DFT results

a-InZnO (In:Zn = 2:1), O atom (bonded to 3 In and 1 Zn at 1.91 to 2.34 Å), quenched structure 1, no defects
functional: r2SCAN
remark: such values missed their lab check; a learned potential made the glass
¹⁷O QCC (C_Q): 1.71 MHz
electric-field-gradient (EFG) asymmetry η: 0.85

amorphous In-Ga-Zn-O (In:Ga:Zn = 1:3:6), O atom (bonded to 3 Zn; 2.76 Å from the defect) at an O vacancy holding two H (charge +2; as one H on metal and a hydroxyl; the missing O was bonded to 1 In, 1 Ga and 1 Zn; nearest metals Ga at 2.1 Å, Zn at 2.5 Å, In at 2.7 Å, Zn at 3.3 Å and Ga at 3.5 Å)
functional: LAK on r2SCAN geometries
remark: such values missed their lab check; a learned potential made the glass
¹⁷O QCC (C_Q): 4.20 MHz

amorphous form of Ga2O3, O atom (bonded to 3 Ga; 2.67 Å from the defect) (the lower in coupling of 2 such) at an O vacancy holding two H (charge 0; as two H on metals; the missing O was bonded to 3 Ga; nearest metals Ga at 1.8 Å, Ga at 1.8 Å, Ga at 2.5 Å, Ga at 3.1 Å and Ga at 3.5 Å)
functional: r2SCAN
remark: such values missed their lab check; a learned potential made the glass
¹⁷O QCC (C_Q): -6.14 MHz
electric-field-gradient (EFG) asymmetry η: 0.68

amorphous InGaZnO4, O atom (bonded to 2 In and 1 Zn; to 2 In and 2 Zn without the defect; 1.79 Å from the defect) at an O vacancy (charge 0; the missing O was bonded to 3 In and 1 Ga; nearest metals In at 1.9 Å, In at 2.0 Å, In at 2.5 Å, Ga at 2.5 Å and Ga at 2.9 Å)
functional: HSE06 on r2SCAN geometries
remark: such values missed their lab check; a learned potential made the glass
¹⁷O QCC (C_Q): 4.58 MHz